formula  symmetry  system  theory  remark  result
IGZO  P2/m  substitutional selenium on the oxygen site, Ga and Zn ordered in rows, charge +2, on the O site with 2 Ga at 1.90 Å and 2 Zn at 1.99 to 2.34 Å, atom: Zn with 3 O at 1.84 to 2.01 Å and 1 Se at 2.32 Å, 2.3 Å from the defect  PBEsol ΔSCF on r²SCAN geometries  such values missed their lab check, which had only other elements  Zn 2p core-level shift relative to the perfect crystal 1.18 eV
amorphous In-Ga-Zn-O (In:Ga:Zn = 4:2:3)  -  Zn atom (neighbours O at 1.92, 1.94 and 1.96 Å; H at 1.70 Å; nearest metal Ga at 2.95 Å; 1.7 Å from the defect) at an O vacancy holding one H (charge -1; as H on metal; the missing O was bonded to 2 In and 1 Zn; nearest metals In at 1.7 Å, In at 2.1 Å, Zn at 2.1 Å, In at 3.4 Å and In at 3.5 Å)  LAK ΔSCF on r²SCAN geometries  not checked against measurements; a learned potential made the glass; metals trap two of the electrons, and in HSE06 such forms are almost never as stable as charge +1; without the cell's charged background, about 0.2 eV higher per unit of positive charge  Zn 2p BE shift vs. mean Zn BE of the defect-free film -0.33 eV
amorphous In-Ga-Zn-O (In:Ga:Zn = 1:4:1)  -  Zn atom (neighbours O at 1.91, 1.99 and 2.03 Å; H at 1.72 Å; nearest metal Ga at 3.12 Å; 1.72 Å from the defect) at an O vacancy holding one H (charge +1; as H on metal; the missing O was bonded to 1 In and 2 Ga; nearest metals Zn at 2.0 Å, In at 2.3 Å, Ga at 2.7 Å, Ga at 3.1 Å and Ga at 3.4 Å)  LAK ΔSCF on r²SCAN geometries  not checked against measurements; a learned potential made the glass; includes a lasting rearrangement of the glass; without the cell's charged background, about 0.2 eV higher per unit of positive charge  Zn 2p BE shift vs. mean Zn BE of the defect-free film 0.11 eV
amorphous In-Ga-Zn-O (In:Ga:Zn = 1:3:2)  -  Zn atom (neighbours O at 1.94, 1.95 and 2.14 Å; H at 1.67 Å; nearest metal Ga at 3.02 Å; 1.67 Å from the defect) at an O vacancy holding one H (charge +1; as H on metal; the missing O was bonded to 1 In, 1 Ga and 2 Zn; nearest metals Ga at 1.8 Å, Zn at 1.9 Å, In at 2.4 Å, Zn at 2.6 Å and Ga at 3.6 Å)  HSE06 ΔSCF on r²SCAN geometries  not checked against measurements; a learned potential made the glass; without the cell's charged background, about 0.2 eV higher per unit of positive charge  Zn 2p BE shift vs. mean Zn BE of the defect-free film 0.31 eV
wurtzite ZnO  P63mc  F on O's site next to a vacancy of O, charge +1, atom: Zn with 2 O at 1.97 Å, 1 F at 2.32 Å and 1 Zn at 2.69 Å, 1.6 Å from the defect  PBEsol ΔSCF on r²SCAN geometries  such values missed their lab check, which had only other elements  Zn 2p core-level shift relative to the perfect crystal 1.21 eV
amorphous Al2O3 on amorphous InGaZn4O7  -  Zn atom (bonded to 5 O at 1.89 to 2.29 Å; 0.4 Å into the amorphous InGaZn4O7 from the interface) in a stack  PBEsol ΔSCF on HSE06 geometries  atoms' shifts narrowly missed their lab check; one small model of the interface  ΔEB(Zn 2p) referenced to the average line position inside the a-InGaZn4O7 layer 0.36 eV; initial-state contribution to the Zn 2p core-level shift relative to the mean line inside the amorphous InGaZn4O7 0.28 eV; core-hole screening contribution to the Zn 2p shift with respect to the average line in the interior of the amorphous InGaZn4O7 0.08 eV
amorphous Ga-Zn oxide (Ga:Zn = 1:1)  -  Zn atom (with a share of the trapped electrons; neighbours O at 1.94, 2.03 and 2.20 Å; nearest metal Ga at 2.57 Å; 1.75 Å from the defect) at an O vacancy (charge 0; the missing O was bonded to 2 Ga and 2 Zn; nearest metals Zn at 1.7 Å, Ga at 1.8 Å, Ga at 1.8 Å, Zn at 2.6 Å and Zn at 3.1 Å)  LAK ΔSCF on r²SCAN geometries  not checked against measurements; a learned potential made the glass  Zn 2p BE shift vs. mean Zn BE of the defect-free film 0.40 eV
amorphous In-Zn oxide (In:Zn = 2:1)  -  Zn atom (neighbours O at 1.94, 1.95 and 1.97 Å; H at 1.78 Å; nearest metal Zn at 2.97 Å; 1.78 Å from the defect) at an O vacancy holding two H (charge 0; as two H on metals; the missing O was bonded to 2 In and 2 Zn; nearest metals In at 2.1 Å, Zn at 2.2 Å, Zn at 2.3 Å, In at 2.3 Å and Zn at 3.3 Å)  r²SCAN ΔSCF  not checked against measurements; a learned potential made the glass  Zn 2p BE shift vs. mean Zn BE of the defect-free film 0.09 eV
amorphous oxide of In and Zn in the atomic ratio 1:3  -  Zn atom (neighbours O at 2.00, 2.02, 2.12 and 2.39 Å; H at 1.62 Å; nearest metal Zn at 2.81 Å; 1.62 Å from the defect) at an O vacancy holding two H (charge 0; as two H on metals; the missing O was bonded to 1 In and 3 Zn; nearest metals Zn at 2.1 Å, Zn at 2.1 Å, Zn at 2.3 Å, In at 2.3 Å and Zn at 3.2 Å)  LAK ΔSCF on r²SCAN geometries  not checked against measurements; a learned potential made the glass  Zn 2p BE shift vs. mean Zn BE of the defect-free film 0.34 eV
amorphous oxide of In and Zn in the atomic ratio 1:5  -  Zn atom (neighbours O at 1.88, 1.88 and 1.94 Å; nearest metal Zn at 2.78 Å; 2.52 Å from the defect) at an O vacancy (charge +2; the missing O was bonded to 4 Zn; nearest metals Zn at 2.1 Å, Zn at 2.5 Å, Zn at 2.6 Å, Zn at 2.7 Å and Zn at 3.7 Å)  LAK ΔSCF on r²SCAN geometries  not checked against measurements; a learned potential made the glass; includes a lasting rearrangement of the glass; without the cell's charged background, about 0.2 eV higher per unit of positive charge  Zn 2p BE shift vs. mean Zn BE of the defect-free film 0.89 eV
a-HfO2/a-In3GaZn2O8 stack  -  Zn atom (bonded to 3 O at 1.91 to 2.01 Å and 1 N at 2.07 Å; bonded to the added N; 1.4 Å into the amorphous In3GaZn2O8 from the interface) at N on O's site with added H (charge 0; 2.4 Å into the amorphous In3GaZn2O8 from the interface) in a stack  r²SCAN ΔSCF on HSE06 geometries  atoms' shifts narrowly missed their lab check; one small model of the interface; a lower structure may be missing  zinc 2p binding energy minus its average over the interior of the amorphous In3GaZn2O8 lacking the defect -0.08 eV
amorphous In-Ga-Zn oxide (In:Ga:Zn = 5:1:6)  -  Zn atom (neighbours O at 1.90, 1.90, 1.97 and 2.16 Å; nearest metal Zn at 2.99 Å), defect-free, quenched sample 2  HSE06 ΔSCF on r²SCAN geometries  not checked against measurements; a learned potential made the glass  Zn 2p BE shift vs. mean Zn BE of the defect-free film -0.06 eV
amorphous In-Ga-Zn oxide (In:Ga:Zn = 2:1:1)  -  Zn atom (neighbours O at 1.91, 1.93 and 1.99 Å; H at 1.73 Å; nearest metal Zn at 2.94 Å; 1.73 Å from the defect) at an O vacancy holding one H (charge -1; as H on metal; the missing O was bonded to 3 In and 1 Zn; nearest metals Zn at 1.9 Å, In at 2.2 Å, In at 2.2 Å, In at 2.8 Å and Zn at 3.5 Å)  r²SCAN ΔSCF  not checked against measurements; a learned potential made the glass; it may ionize in a larger cell; metals trap two of the electrons, and in HSE06 such forms are almost never as stable as charge +1; without the cell's charged background, about 0.2 eV higher per unit of positive charge  Zn 2p BE shift vs. mean Zn BE of the defect-free film 0.24 eV
amorphous oxide of Ga and Zn in the atomic ratio 1:5  -  Zn atom (with a share of the trapped electrons; neighbours O at 1.97, 1.97 and 2.17 Å; nearest metal Zn at 2.53 Å; 2.25 Å from the defect) at an O vacancy (charge 0; the missing O was bonded to 4 Zn; nearest metals Zn at 1.5 Å, Zn at 1.6 Å, Zn at 2.3 Å, Zn at 2.4 Å and Zn at 3.6 Å)  r²SCAN ΔSCF  not checked against measurements; a learned potential made the glass  Zn 2p BE shift vs. mean Zn BE of the defect-free film 0.16 eV
amorphous In-Ga-Zn-O (In:Ga:Zn = 1:3:6)  -  Zn atom (neighbours O at 1.85, 1.90 and 1.91 Å; nearest metal Zn at 2.97 Å; 2.32 Å from the defect) at an O vacancy (charge +2; the missing O was bonded to 1 In, 2 Ga and 1 Zn; nearest metals Zn at 2.3 Å, In at 2.6 Å, Ga at 2.8 Å, Ga at 2.9 Å and Ga at 3.1 Å)  LAK ΔSCF on r²SCAN geometries  not checked against measurements; a learned potential made the glass; without the cell's charged background, about 0.2 eV higher per unit of positive charge  Zn 2p BE shift vs. mean Zn BE of the defect-free film 0.81 eV
amorphous In-Ga-Zn-O (In:Ga:Zn = 10:1:1)  -  Zn atom (neighbours O at 2.05, 2.11, 2.12, 2.17 and 2.23 Å; H at 1.82 Å; nearest metal In at 2.89 Å; 1.82 Å from the defect) at interstitial H (charge -1; as H on metal; nearest metals Zn at 1.8 Å, In at 2.0 Å, In at 2.1 Å, Zn at 3.2 Å and In at 3.3 Å)  LAK ΔSCF on r²SCAN geometries  not checked against measurements; a learned potential made the glass; usually not the lowest form at this charge; without the cell's charged background, about 0.2 eV higher per unit of positive charge  Zn 2p BE shift vs. mean Zn BE of the defect-free film 0.02 eV
a-SiO2/a-InGaZnO4 stack  -  Zn atom (bonded to 4 O at 1.91 to 2.10 Å; 2.7 Å from the defect's centre; 0.4 Å into the amorphous InGaZnO4 from the interface) at an O vacancy with added 2 H (charge +4; 0.8 Å into the amorphous SiO2 from the interface) in a stack  r²SCAN ΔSCF on HSE06 geometries  atoms' shifts narrowly missed their lab check; one small model of the interface; includes a wider rearrangement of the stack; the passivant doesn't stay bonded at the defect  zinc 2p binding energy minus its average over the interior of the amorphous InGaZnO4 lacking the defect 1.20 eV
amorphous In-Ga-Zn-O (In:Ga:Zn = 2:3:1)  -  Zn atom (with a share of the trapped electrons; neighbours O at 2.01, 2.03 and 2.05 Å; nearest metal In at 2.70 Å; 3.5 Å from the defect) at interstitial H (charge -1; as a hydroxyl; nearest metals Ga at 2.3 Å, Ga at 2.4 Å, Ga at 2.5 Å, In at 2.5 Å and In at 2.8 Å)  r²SCAN ΔSCF  not checked against measurements; a learned potential made the glass; it may ionize in a larger cell; metals trap two of the electrons, and in HSE06 such forms are almost never as stable as charge +1; without the cell's charged background, about 0.2 eV higher per unit of positive charge  Zn 2p BE shift vs. mean Zn BE of the defect-free film -0.60 eV
amorphous In-Ga-Zn-O (In:Ga:Zn = 2:2:1)  -  Zn atom (neighbours O at 1.90, 2.02, 2.07 and 2.11 Å; nearest metal In at 3.07 Å; 3.83 Å from the defect) at interstitial H (charge +1; as a hydroxyl; nearest metals Ga at 2.2 Å, Ga at 2.5 Å, Ga at 2.7 Å, In at 2.8 Å and Ga at 3.3 Å)  LAK ΔSCF on r²SCAN geometries  not checked against measurements; a learned potential made the glass; without the cell's charged background, about 0.2 eV higher per unit of positive charge  Zn 2p BE shift vs. mean Zn BE of the defect-free film 0.08 eV
amorphous In-Ga-Zn-O (In:Ga:Zn = 1:2:1)  -  Zn atom (neighbours O at 1.92, 1.95 and 1.99 Å; H at 1.73 Å; nearest metal Zn at 2.98 Å; 1.73 Å from the defect) at an O vacancy holding one H (charge -1; as H on metal; the missing O was bonded to 1 In, 2 Ga and 1 Zn; nearest metals Zn at 1.8 Å, In at 2.2 Å, Ga at 2.4 Å, Ga at 3.1 Å and Zn at 3.4 Å)  LAK ΔSCF on r²SCAN geometries  not checked against measurements; a learned potential made the glass; it may ionize in a larger cell; metals trap two of the electrons, and in HSE06 such forms are almost never as stable as charge +1; without the cell's charged background, about 0.2 eV higher per unit of positive charge  Zn 2p BE shift vs. mean Zn BE of the defect-free film 0.00 eV
a-HfO2/a-InGa3Zn2O8 stack  -  Zn atom (bonded to 3 O at 1.88 to 2.00 Å; 3.6 Å into the amorphous InGa3Zn2O8 from the interface) in a stack  r²SCAN ΔSCF on HSE06 geometries  atoms' shifts narrowly missed their lab check; one small model of the interface  ΔEB(Zn 2p) referenced to the average line position inside the a-InGa3Zn2O8 layer 0.02 eV
amorphous In-Ga-Zn-O (In:Ga:Zn = 4:1:1)  -  Zn atom (neighbours O at 1.94, 1.97, 1.99, 2.18 and 2.34 Å; nearest metal In at 3.12 Å), defect-free, quenched sample 4  HSE06 ΔSCF on r²SCAN geometries  not checked against measurements; a learned potential made the glass  Zn 2p BE shift vs. mean Zn BE of the defect-free film -0.20 eV
amorphous In-Ga-Zn-O (In:Ga:Zn = 3:2:1)  -  Zn atom (neighbours O at 1.93, 2.01, 2.09, 2.15 and 2.21 Å; nearest metal In at 3.07 Å), defect-free, quenched sample 1  r²SCAN ΔSCF  not checked against measurements; a learned potential made the glass  Zn 2p BE shift vs. mean Zn BE of the defect-free film -0.10 eV
amorphous In-Ga-Zn-O (In:Ga:Zn = 1:1:2)  -  Zn atom (neighbours O at 1.92, 1.97 and 2.04 Å; H at 1.67 Å; nearest metal In at 3.07 Å; 1.67 Å from the defect) at an O vacancy holding one H (charge -1; as H on metal; the missing O was bonded to 3 In and 1 Zn; nearest metals Zn at 1.9 Å, In at 2.2 Å, In at 2.6 Å, In at 3.1 Å and Zn at 3.7 Å)  r²SCAN ΔSCF  not checked against measurements; a learned potential made the glass; metals trap two of the electrons, and in HSE06 such forms are almost never as stable as charge +1; includes a lasting rearrangement of the glass; without the cell's charged background, about 0.2 eV higher per unit of positive charge  Zn 2p BE shift vs. mean Zn BE of the defect-free film 0.30 eV